Within r2SCAN+rVV10, Ca3GaAs3 in Cmce is found to have a mean energy of the filled arsenic 4p states measured from the valence band edge of -1.83 eV. Sr2Zn3As2O2 in I4/mmm was studied in DFT-r2SCAN, where its n-type DOS effective mass equals 0.35 m0, its effective density of states in the conduction band at 300 K equals 5.2e+18 cm⁻³, its ΔE to next CB equals 0.29 eV, its hole mass equals 0.47 m0, its density of states effective mass of holes equals 2.3 m0 and its valence band effective density of states Nv at 300 K equals 8.5e+19 cm⁻³. Within DFT-r2SCAN, UO3 in P212121 is found to have an elastic constant C44 of 34.8 GPa, an elastic constant C55 of 47.4 GPa and an elastic constant C66 of 97.1 GPa. Within DFT-r2SCAN, Mg8IrPt2 in C2/m (remark: metallic, and in good metals electrons carry most of the heat) is found to have a Pugh's ductility index (B/G) of 2.52, a speed of longitudinal sound waves of 3.89 km/s, a transverse wave speed cT of 1.98 km/s, a Debye velocity of 2.22 km/s, a θD of 252 K and a lower limit of lattice thermal conductivity of 0.63 W m⁻¹ K⁻¹. Measurements on BaO2 (I4/mmm) find a bulk modulus of 105 GPa. BaO2 in Pnma was studied in DFT-r2SCAN, where its bulk modulus B equals 66 GPa. Zr2NiRuBi2 in I-42d was studied in DFT-r2SCAN, where its convex hull distance ΔE_hull equals 0.0 meV/atom, its cohesive energy Ec equals 5.02 eV atom⁻¹, its ρ_calc equals 9.96 g/cm³ and its E_form (SOC) equals -0.488 eV atom⁻¹. Within DFT-r2SCAN, BaZn5 in Cmcm is found to have an electron occupation of the 5p subshell per barium atom of 6.0, a Ba 5p-band center vs. EF (occupied states) of -13.79 eV, an electron occupation of the 3d subshell per zinc atom of 10 and a Zn 3d-band center vs. EF (occupied states) of -7.45 eV. Within DFT-r2SCAN, YTiGe in P4/nmm is found to have a shortest Ti–Ge distance of 2.75 Å and a shortest Y–Ge distance of 2.98 Å.